Simulation summary

NbMoW2 [P4/mmm] by RPA@r2SCAN -> NbW₃–NbMo₃ mixing energy (P4/mmm endmembers as reference) 19.71 meV per atom